First-principles data

Calculations on the etch step (*O)3Si(OH) + HCl(g) → (*O)2SiCl(OH) + *OH (HCl breaking the Si-O back bond) on amorphous SiO2 bearing 2.1 trimethylsiloxy groups and 2.1 OH groups per nm² (Si site, reactant r(Si-O) = 1.61, 1.61, 1.62, 1.65 Å, rupture of the 1.65 Å bond, A_cell = 1.45 nm²) with rev-vdW-DF2//r2SCAN+rVV10 (remark: r2SCAN+rVV10 missed its lab check on barriers; one patch of a glass that a learned potential made; one site of one small amorphous model; the reference surface relaxed to a lower form) yield an E(TS) − E(adsorbed reactants) of 1.92 eV, an energy of the transition state with respect to the infinitely separated reactants of 1.62 eV, a ΔE‡_rev of 0.25 eV and an overall reaction barrier, taken as the greatest climb from any state to one after it of 1.92 eV.
Calculations on an ordered monolayer of the amine C4H11N (R-NH2 → RNH2*, R = butyl) on bare Mo(110) (4.77 molecules per nm², 1 per cell) with rev-vdW-DF2 (remark: this kind of calculation missed its lab check) yield a SAM thickness (uncoated surface's top atom to molecules' top atom, H atoms excluded) of 6.7 Å.
Calculations on the In + Lu system (two neutral atoms in free space) (lowest electronic state found, interaction energy divided by the bare nuclear Coulomb repulsion) with scalar-relativistic r2SCAN (remark: not checked against measurements) yield a φ(r = 2.6 Å) of -6.93e-05.
Calculations on C on As's site in zinc-blende GaAs (space group F-43m) (charge -1, no free-carrier scattering, 1e20 defects/cm³) with HSE06 (partly with r2SCAN force constants) + T-matrix and Boltzmann transport (remark: the same calculation in r2SCAN missed its lab check on dopants that give free carriers) yield a lattice thermal conductivity at 300 K with defect scattering from the mass difference only of 38.9 W m-1 K-1.
Calculations on hexagonal KNi2In9 (space group P6/mmm, No. 191) (structure optimized with r2SCAN) with LAK yield a ballistic conductance per unit area across the (0001) plane of 0.376 ×10¹⁵ S/m², a ballistic conductance per unit area across the (10-10) plane of 0.271 ×10¹⁵ S/m², a ballistic conductance per unit area across the (11-20) plane of 0.269 ×10¹⁵ S/m² and a ballistic conductance per unit area across the (10-11) plane of 0.359 ×10¹⁵ S/m².
With r2SCAN+rVV10, we obtain for the reaction MoOCl3* + H2 → MoHCl3(OH)* (with further changes of bonds) on amorphous HfO2 surface with 6.7 OH groups per nm² following the reaction MoOCl4 → MoOCl3* + Cl* (surface cell area 1.19 nm²) (remark: one patch of a glass that a learned potential made; other bonds change too; the precursor's own reaction is doubtful; the reference surface relaxed to a lower form) a H–O separation at the saddle point for the bond that forms of 1.19 Å, a Mo–H separation at the saddle point for the bond that forms of 1.89 Å, a H-H distance at the transition state, for a bond that the reaction breaks of 1.11 Å and a lower bound on the saddle-point imaginary frequency of 1550 cm^-1.
With r2SCAN+rVV10, we obtain for Sn adatom on a free-standing 1T-SnS2 monolayer with a nearest-neighbour S divacancy across the layer, one vacancy in the top and one in the bottom face (remark: not checked against measurements) a penetration barrier through the sheet from the most stable site of 2.08 eV.
Calculations on one Kr atom in glassy Al2O3 (in the ring of 5 Al and 5 O forming one cell's limiting constriction, whose centre lies 1.26 Å from the nearest atom of the undistorted network, shortest contact 2.41 Å for Kr···O) with transition-state theory on r2SCAN+rVV10 (remark: not checked against measurements; a learned potential made the glass; bonds of the glass change; uncertain by an order of magnitude or more; a real film may be far more permeable) yield a cell-specific log10 permeability (mol/(m s Pa), dilute gas, T = 25 °C) of -119.0, a cell-specific log10 permeability (mol/(m s Pa), dilute gas, T = 200 °C) of -80.5 and a cell-specific log10 permeability (mol/(m s Pa), dilute gas, T = 400 °C) of -60.9.
Calculations on Sn hopping between interstitial positions in orthorhombic disilicon dinitride oxide (space group Cmc21, No. 36) (path: the lowest for long-range travel along one line, charge +2) with HSE06 (remark: not checked against measurements) yield a minimum eigenvalue of ΔP_ij = P_ij(saddle) − ⟨P_ij(ground state)⟩, averaged over orientations, P being the elastic dipole tensor (positive for expansion) of -5.1 eV, an intermediate principal value of the saddle-point elastic dipole tensor relative to the orientation-averaged ground state (positive = expansive) of -1.0 eV and a highest principal value of the activation elastic dipole tensor (saddle point minus orientation-averaged ground state, positive for expansion) of 9.7 eV.
With HSE06 + transition-state theory with a kT/h prefactor, we obtain for an O vacancy near the interface of amorphous HfO2 on amorphous Al2O3 (1.9 Å into the amorphous Al2O3 from interface 1, total charge 0, reaction: the O vacancy + H2 → 2 H on its cations) (remark: one path at one site in one model; not checked against measurements) a log₁₀ of the forward reaction rate (s⁻¹) including zero-point energy at 125 °C of 2.3, a log₁₀ of the forward reaction rate (s⁻¹) including zero-point energy at 400 °C of 6.9, a log10 k_r (s⁻¹, ZPE-corrected, T = 125 °C) of -11.7 and a log10 k_r (s⁻¹, ZPE-corrected, T = 400 °C) of -1.4.
With r2SCAN, we obtain for a complex of an O self-interstitial and an O self-interstitial in beta-gallia (charge +2, at a 3-fold site of O, C1 symmetry, atom: one of the defect's two O, with 2 O and 1 Ga as neighbours) a largest eigenvalue of the on-site force-constant matrix (all other atoms held fixed) of 33.2 eV/Å², an on-site force constant along the intermediate principal axis (all other atoms fixed) of 19.2 eV/Å² and an on-site force constant along the softest direction (all other atoms fixed) of 6.99 eV/Å².
Calculations on Ni/Si-terminated NiSi(111) with adsorbed CH2C(N)N with rev-vdW-DF2 yield a net Bader charge of the adsorbate of -2.71 e, an adsorption-induced work function change at a coverage of one adsorbate per 1.16 nm² of -0.31 eV and a harmonic ν_max of the adsorbate of 3069 cm^-1.
Calculations on [Ru(NH3)5(H2O)]³⁺(aq) ⇌ [Ru(NH3)5(OH)]²⁺(aq) + H⁺(aq) with LC-ωPBE-D3(BJ)/SMD//B3LYP-D4 with no outer waters and a literature proton hydration energy (remark: the same calculation in ωB97M-V/SMD missed its lab check; the method's mean absolute error on like measurements is 4.1 log units) yield a pKa (25 °C) of 1.8.
With HSE06 on r2SCAN geometries, we obtain for an O atom (neighbours In at 2.06 Å (which has 4 O), In at 2.21 Å (4 O), In at 2.24 Å (5 O); 2.84 Å from the defect) at an O vacancy (charge 0; the missing O was bonded to 3 In; nearest metals In at 1.7 Å, In at 2.0 Å, In at 2.6 Å, In at 3.8 Å and In at 3.8 Å) in amorphous In2O3 (remark: such values missed their lab check; a learned potential made the glass; it may ionize in a larger cell) a ¹⁷O quadrupole coupling C_Q (eQV_zz/h) of 5.54 MHz and a quadrupolar asymmetry parameter η_Q of 0.26.
With r2SCAN, we obtain for tetragonal (P42/nmc) Hf0.5Zr0.5O2 with Al on 12.5% of the cation sites, Ti on 6.25% of the cation sites and compensating vacancies on 3.12% of the O sites (stress-free, one quasi-random Hf13Zr13Al4Ti2O62 cell) (remark: the same calculation in r2SCAN+rVV10 missed its lab check; the tetragonal cell is distorted, and is tetragonal only on average) a tr(ε^S)/3 (static, relative) of 30.2, a lowest principal static dielectric constant at constant strain of 18.4, an intermediate principal value of the clamped static dielectric tensor of 33.0 and a maximum principal value of the clamped static dielectric tensor (constant strain) of 39.3.
With r2SCAN-D4//ωB97X-D3(BJ), we obtain for the reactant complex of the gas-phase abstraction Ru(cymene)(tmm) + H → Ru(cyclo[C(C(CH3)2)CHCHC(CH3)CHCH])(tmm) + H2 (doublet; cymene: p-cymene, tmm: trimethylenemethane) (remark: not checked against measurements) a H(298 K) − ΣH(free reactants, 298 K) of -0.7 kJ mol⁻¹.
With r2SCAN, we obtain for an In atom (bonded to 5 O; 3.69 Å from the defect) at interstitial H (charge -1; as H on metal; nearest metals Ga at 1.6 Å, Zn at 2.0 Å, Ga at 2.8 Å, In at 3.0 Å and Ga at 3.3 Å) in non-crystalline InGaZnO4 (remark: such values missed their lab check, which had only other elements; a learned potential made the glass; usually not the lowest form at this charge; includes a lasting rearrangement of the glass) a C_Q (e²qQ/h) of ¹¹⁵In of -165 MHz and a quadrupolar asymmetry parameter η_Q of 0.59.
With LAK on r2SCAN geometries, we obtain for a Ga atom (bonded to 4 O; 2.75 Å from the defect) at interstitial H (charge +1; as a hydroxyl; nearest metals Ga at 2.4 Å, Zn at 2.6 Å, In at 2.6 Å, Ga at 2.7 Å and Zn at 2.9 Å) in amorphous In-Ga-Zn-O (In:Ga:Zn = 1:3:2) (remark: such values missed their lab check; a learned potential made the glass) a gallium-71 quadrupolar coupling C_Q of 18.8 MHz.
Calculations on a polar o-phase (Pca21) Hf0.5Zr0.5O2 (111) film with 5 layers of metal ions and vacuum on both sides (polarized along c, alternating planes of hafnium and zirconium, 1 oxygen per 45 Å² of each face exchanged for 2 fluorine apiece) with r2SCAN+rVV10 (remark: not checked against measurements; includes the effect of the field from its faces' net charge) yield an excess energy normalised to surface area, averaged over both sides, taking the crystal and free HF and H2O at 0 K as zero of 0.785 J/m², a total energy referenced to the monoclinic (P21/c) bulk crystal and isolated HF and H2O at T = 0 K of 261.2 meV per cation and a substitution energy per O replaced with 2 F, relative to the clean slab, with HF as reactant and H2O as by-product (negative if exothermic) of -2.485 eV.
With RPBE, we obtain for Cu grown pseudomorphically on Pd(110) (remark: the same calculation in r2SCAN+rVV10 missed its lab check on wetting; the slab's magnetism may be an artefact) an energy per atom to add ML 2, referenced to strain-free bulk metal of 0.13 eV.
Calculations on interstitial oxygen in amorphous indium gallium oxide (In:Ga = 1:1) (at a site where it rests at charge 0 as a peroxide ion, with O bonded to Ga at 1.89 Å, In at 2.21 Å, and O bonded to In at 2.15 Å, Ga at 2.27 Å, In at 2.37 Å) with HISS (remark: a learned potential made the glass; not checked against measurements, and a related check on crystals missed; a single hole may be bound too weakly; one site in one model) yield a correlation energy U including structural relaxation of -0.09 eV.
Calculations on a 6-atom Ru cluster on bare TiN(111), ending in Ti (lowest form found, unreacted with the surface) with PBEsol (remark: the same calculation in r2SCAN+rVV10 missed its lab check; includes a change of the slab's own moment; a much lower form may have been missed; a larger cell may hold a lower, longer shape; the program warned about an electronic state; the slab's magnetism may be an artefact) yield an energy per atom to break the cluster up completely into isolated adatoms on the surface of 0.01 eV and a binding energy of one atom to the rest of the adsorbed cluster, relative to an isolated adatom (positive if bound) of 0.23 eV.
With RPBE on r2SCAN geometries, we obtain for the recoil ejection of NH from the surface of rearranged amorphous Si3N4 with NH2 and NH groups (NH launched as a whole along the outward normal, its N having 2 bonds to surface Si and lying 2.12 Å below the outermost atom, 1.16 nm² surface cell, T = 0 K) (remark: not checked against measurements; a learned potential made the glass) an unrelaxed removal energy of neutral NH (all atoms fixed) of 6.73 eV.
Calculations on the Ru interstitial in diamond cubic elemental silicon (charge 0, spin 1, about Td symmetry, nucleus: Si with 4 Si at 2.35 to 2.36 Å, 4.52 Å from the atom with the most spin, mean of 12 alike) with r2SCAN on HSE06 geometries yield an integrated spin magnetization in the atom's Voronoi volume of 0.015 electrons.